Simulation summary

formula & case & functional & remark & result \\
\hline
OH-terminated amorphous InGaZnO$_{4}$ (6.9 OH nm⁻²) & F atom (in F6Mo; bonded to Mo, and to Zn of the surface) of reacted MoF6 (turned into F6MoO (with O from the slab, on In and Zn)), areal coverage of 0.86 per square nanometer & HSE06 ΔSCF on r2SCAN+rVV10 geometries & not checked against measurements; one small patch, and a learned potential made the glass; the surface is metastable, as it has a lower form; other products may be lower & core-level F 1s binding-energy shift (relative to F bonded to Mo in gaseous MoF6) -3.29 eV \\
SiOCH model surface of methylated a-SiO$_{2}$ (2.8 Si-CH$_{3}$/nm², 1.4 OH/nm²) & reaction O-[C4H12NSi]* + HfCl4 → O-HfCl3* + [C4H12NSi]Cl at a full inhibitor layer of bis(dimethylamino)dimethylsilane (bound by SiMe2(NMe2)2 + H* → SiC4H12N* + C2H7N; 0.7 per nm²), surface cell area 1.45 nm² & r2SCAN+rVV10 & not checked against measurements; one patch of a glass that a learned potential made; the slab may have a lower form & transition-state energy (relative to the separated reactants) 1.33 eV; activation barrier (from the adsorbed state) 1.81 eV; reaction energy (from the separated reactants to the adsorbed products) -0.61 eV; reaction energy (from the separated reactants to the separated products) 0.16 eV \\